Simulation summary

Q: What does LAK on r²SCAN geometries give for an O atom (bonded to 1 In, 1 Ga and 2 Zn; to 1 Ga and 2 Zn without the defect; 2.83 Å from the defect) at interstitial H (charge -1; as H on metal; nearest metals In at 1.8 Å, Zn at 2.0 Å, In at 2.2 Å, In at 2.7 Å and Zn at 2.8 Å) in amorphous InGaZnO4 (remark: such values missed their lab check; a learned potential made the glass; usually not the lowest form at this charge)?
A: The oxygen-17 quadrupolar coupling C_Q is 3.22 MHz.